Calculated properties

Within r2SCAN, substitutional Pb on the Mg site in tetragonal CaMg$_2$Pd$_9$ [P4/mmm] (1/4 substitution) is found to have a substitution energy of 0.75 eV.
the (111) cubic UN$_2$ surface [Fm-3m] (9.0 Å thick film) was studied in PBEsol, where its surface energy equals 1.21 J/m2.
the (010) monoclinic CuGaSTe surface [Cc] (8.0 Å thick film) was studied in HSE06, where its mean distance to the nearest neighbour equals 2.329 Å, its distance between the film's outermost nuclei equals 6.553 Å and its shortest distance between two atoms equals 2.165 Å.
The (11-20) surface of Mg2CuAl [P63/mmc] (10.9 Å film) was studied in HSEsol (remark: doubtful: it includes the strain energy of another functional's geometry), where its surface energy equals 1.04 J/m2.
the (001) tetragonal TiPd$_8$ surface [I4/mmm] (7.7 Å thick film) was studied in r2SCAN, where its mean distance to the nearest neighbour equals 2.630 Å, its distance between the film's outermost nuclei equals 5.886 Å and its shortest distance between two atoms equals 2.568 Å.
Within HSE06, the (110) M-type GdTaO$_4$ surface (14.4 Å thick film) is found to have a calculated band gap of 5.11 eV.
Within LDA, monoclinic ordered In$_{0.5}$Ga$_{0.5}$S [Cm] is found to have an electron effective mass of 0.33 m_e.
A (0001) surface slab of Y$_3$Co$_2$ (thickness ≈ 12 Å, La substituted for the outermost Y) was studied in PBEsol, where its mean distance to the nearest neighbour equals 2.783 Å, its height between the outermost atoms equals 9.834 Å and its distance from a replaced site to the nearest atom of the rest of the film equals 2.865 Å.
rhombohedral Ba$_4$HfSn$_2$RuO$_{12}$ [R-3m] was studied in PBEsol (remark: doubtful), where its electron effective mass equals 4.06 m_e.
Na substituting for Zr (next to 12 Al, 3 Y and 1 Zr) in YZr3Al8 [P3m1] (1 in 9) was studied in r2SCAN, where its density of states within about 0.4 eV of the Fermi level equals 0.342 states/eV per atom.
Within PBEsol+DMFT, tetragonal Cu$_4$MnTe$_4$ [I-42m] is found to have a largest lasting moment of a d shell in the paramagnet of 3.811 μB and a largest instantaneous moment of a d shell of 3.920 μB.
Within rev-vdW-DF2, tetragonal YZrBi [P4/nmm] is found to have a calculated band gap of 0.00 eV.
Within HSE06, tetragonal Sc$_2$CuAg$_3$ [P4mm] is found to have a calculated band gap of 0.00 eV.
Within r2SCAN, neutral interstitial Ag in tetragonal Sr$_2$Pd$_3$AgBi$_4$ [P-4m2] (simulation box of 30 atoms) is found to have a density of states within about 0.4 eV of the Fermi level of 0.395 states/eV per atom.
Within HSE12, a neutral Au vacancy defect in tetragonal MgYAu$_2$ [P4/mmm] (simulation box of 32 atoms) is found to have a density of states within about 0.4 eV of the Fermi level of 0.354 states/eV per atom.
Within OFR2, trigonal Pt$_3$Au$_2$ [P-3m1] is found to have a density of states within about 0.4 eV of the Fermi level of 0.953 states/eV per atom.
A (100) surface slab of Rh$_4$NiZn (≈13-Å-thick layer with the outermost Ni substituted by Fe, indices in the ordered crystal's lattice basis) was studied in PBEsol, where its density of states within about 0.2 eV of the Fermi level equals 1.462 states/eV per atom, its spin polarisation near the Fermi level equals 2.93 % and its largest spin moment on one atom equals 2.989 μB.
Within mTASK, the (001) triclinic KCl$_3$ surface [P-1] (7.6 Å thick film) is found to have an ionization potential of 7.56 eV.
Within PET-OMAD-S (machine-learned potential), monoclinic Cu$_4$AuSn [C2] is found to have a bulk modulus of 133 GPa.
Within MACE-MPA-0 (machine-learned potential), orthorhombic Ca$_2$Zn$_4$Al$_3$Sn [C222] is found to have a volume of 20.3 Å³/atom.
Within HSE06, substitutional Cd on the Ca site in tetragonal Ca$_2$PdZn$_4$Si$_3$ [P-4m2] (1/8 substitution) is found to have a substitution energy of 2.30 eV.
the (10-11) rhombohedral MgHfO$_3$ surface [R-3] (17.5 Å thick film) was studied in HSEsol, where its calculated smallest direct gap equals 5.451 eV.
A neutral Au-on-Ru antisite in Nb6RuAu [Pm-3] (32-atom cell, from the pure elements) was studied in HSE06 (remark: doubtful: it includes the strain energy of another functional's geometry), where its formation energy equals 0.82 eV.
Substitutional P on the Te site in orthorhombic Y$_4$As$_3$Te [Pmmm] (1/4 substitution) was studied in HSE12s, where its density of states within about 0.4 eV of the Fermi level equals 0.179 states/eV per atom.